Simulation summary

CaNi2Si (space group #166) | rSCAN | enthalpy of formation: -0.53 eV per atom
MgSbO2F (space group #11) | r2SCAN+rVV10 (remark: without LO-TO splitting) | highest optical phonon frequency at Γ: 689 1/cm
Sr2In2Al2Te5Se3 (space group #1) | PET-MAD-S 1.6 (machine-learned potential) | G_Hill: 14.55 GPa | VRH Young's modulus: 36.77 GPa | Γ-point frequency of the computational cell's topmost phonon branch: 359.0 1/cm | ΔH_mix relative to SrInAlTe4 (P4/nbm) and SrInAlSe4 (P4/nbm): 18.21 meV/atom | ν_VRH: 0.263 | longitudinal acoustic velocity (polycrystalline average): 3.079 km s⁻¹
HgZn5S5Se (space group #156) | DFT-PBEsol | enthalpy of formation: -0.68 eV per atom
Sc3In4Si2 (space group #189) | PET-MAD-S 1.6 (machine-learned potential) (remark: without LO-TO splitting) | highest optical phonon frequency at Γ: 258 1/cm
CaAl2Ga4 (space group #139) | PET-MAD-S 1.6 (machine-learned potential) (remark: without LO-TO splitting) | highest optical phonon frequency at Γ: 421 1/cm
Na4Ta3NbO12 (space group #229) | DFT-r2SCAN | ρ_calc: 6.217 g/cm3 | mean distance to the closest neighbouring atom: 2.136 Å | lattice parameter a: 7.891 Å | average distance from the Na site to its 12 nearest neighbors: 2.790 Å
CsGaS2 (space group #140) | DFT-PBEsol | computed bandgap: 2.55 eV